Simulation summary

## Zn2SiSe4 in I-42m, temperature: 600, carriers: holes, doping: 19
r2SCAN results
hole drift mobility along the second-best axis at T = 600 K from AMSET: 4 cm2/V·s
relative contribution of polar optical phonons to hole scattering in the pure crystal at 600 K: 92 %
hole POP scattering rate at 600 K (undoped crystal): 258.2 per ps
hole mobility at p = 10¹⁹ cm⁻³ and 600 K (AMSET): 3 cm2/V·s
AMSET electrical conductivity at 600 K for a hole concentration of 10¹⁹ cm⁻³: 6 S/cm
maximum p-type power factor along the best axis at 600 K from AMSET: 18.0 μW/(cm K²)

## Sr3Ir(CN)3 in P6_3/m, temperature: 600, carriers: holes, doping: 19
r2SCAN results
hole drift mobility along the second-best axis at T = 600 K from AMSET: 0.0 cm2/V·s
relative contribution of polar optical phonons to hole scattering in the pure crystal at 600 K: 92 %
hole POP scattering rate at 600 K (undoped crystal): 937.1 per ps
hole mobility at p = 10¹⁹ cm⁻³ and 600 K (AMSET): 0.0 cm2/V·s
AMSET electrical conductivity at 600 K for a hole concentration of 10¹⁹ cm⁻³: 1 S/cm
maximum p-type power factor along the best axis at 600 K from AMSET: 2.0 μW/(cm K²)